rMS-RPBEl gives ordered AgAlSTe₀.₅Se₀.₅ (space group No. 1) a hole effective mass (harmonic mean over directions) of 0.497 m0 and an E_mix (ref. AgAlSTe and AgAlSSe, both Cc) of 3.830 meV per atom.
r2SCAN+D3(BJ) gives a sheet of BiSBr (space group P21/m) (5 layers) a hole effective mass (harmonic mean over directions) of 1.591 m0.
TM gives ordered Ga₀.₂₅Al₀.₇₅As₀.₂₅P₀.₂₅Sb₀.₅ (space group No. 8) a hole effective mass (harmonic mean over directions) of 0.204 m0 and an E_mix (ref. GaAl₃As₂Sb₂ and GaAl₃P₂Sb₂, both Cm) of -2.804 meV per atom.
LDA gives Nb₂W₂O₁₁ (space group No. 166) (remark: doubtful) a hole effective mass (harmonic mean over directions) of 2.487 m0.
r²SCAN gives a sheet of MnPdO4 (space group C2/m) (1 layer) (remark: not the ground state; doubtful) a hole effective mass (harmonic mean over directions) of 3.333 m0.
r2SCAN+D4 gives LiTlCl4 (space group C2/m) (remark: doubtful) a hole effective mass (harmonic mean over directions) of 3.268 m0.
GGA-PBEsol predicts that Cs₂Ca₂H₂ClF₃ (space group No. 69) has a hole effective mass (harmonic mean over directions) of 0.886 m0, a polycrystalline shear modulus in the Voigt-Reuss-Hill approximation of 22.68 GPa, a Hill-averaged Young's modulus of 56.37 GPa, a max. Γ phonon freq. (computed cell) of 1006 1/cm, a Hill-averaged Poisson ratio of 0.242 and a longitudinal acoustic velocity (polycrystalline average) of 4.335 km s⁻¹.
LDA gives a sheet of Ca₂In₂S₅ (space group No. 164) (2-layer stack) a hole effective mass (harmonic mean over directions) of 0.467 m0.
r2SCAN+D3(BJ) gives a sheet of ordered GaSe₀.₅S₀.₅ (space group No. 160) (4-layer stack) a hole effective mass (harmonic mean over directions) of 9.329 m0.
r²SCAN gives MgTaVO₆ (space group No. 8) (remark: doubtful: two programs disagree under PBEsol) a hole effective mass (harmonic mean over directions) of 2.100 m0.
GGA-PBEsol predicts that ordered Mg₂Si₀.₅Ge₀.₅O₄ (space group No. 156) has a hole effective mass (harmonic mean over directions) of 3.539 m0, a polycrystalline shear modulus in the Voigt-Reuss-Hill approximation of 64.47 GPa, a Hill-averaged Young's modulus of 163.0 GPa, a max. Γ phonon freq. (computed cell) of 927.1 1/cm, an E_mix (ref. Mg₂SiO₄ and Mg₂GeO₄, both P3̄m1) of 1.180 meV per atom and a Hill-averaged Poisson ratio of 0.265.
rSCAN predicts that AlSiO₃ (space group No. 162) has a hole effective mass (harmonic mean over directions) of 0.850 m0.
r2SCAN+D3(BJ) predicts that InAlS₂Se (space group No. 36) has a hole effective mass (harmonic mean over directions) of 0.839 m0.
LDA gives ordered AuInTe₀.₇₅Se₁.₂₅ (space group No. 1) a hole effective mass (harmonic mean over directions) of 0.536 m0.
LAK predicts that PbSn₂S₂Se (space group No. 36) has a hole effective mass (harmonic mean over directions) of 0.379 m0.
r²SCAN gives CdZn₂SSe₂ (space group No. 119) a hole effective mass (harmonic mean over directions) of 0.309 m0.